DFT results

monoclinic SnGe2SiO8 (C2/m), +1% uniaxial strain along [001], other dimensions held by PBE+D3(BJ) -> mean electron effective mass 0.24 m_e
orthorhombic Ta3N5 (Imm2) by r²SCAN -> mean electron effective mass 1.51 m_e
monoclinic La4Y2O9 (C2/m), -2.25% biaxial strain in the (001) plane by r²SCAN -> mean electron effective mass 1.22 m_e
trigonal ordered In0.25Al0.75N (P3m1) by PBE+D4 -> mean electron effective mass 0.26 m_e
tetragonal TiZrSi2O8 (I-4m2), on the lattice of HfZrSi2O8 by GGA-PBE (remark: doubtful) -> mean electron effective mass 4.06 m_e
ordered GeSe0.5Te0.5, freestanding sheet, +6% biaxial strain in its plane by rev-vdW-DF2 -> mean electron effective mass 0.34 m_e
GaAl2N3 (C222), at 5 GPa by r²SCAN -> mean electron effective mass 0.38 m_e
hexagonal Al2NP (P-6m2) by rev-vdW-DF2 -> mean electron effective mass 0.16 m_e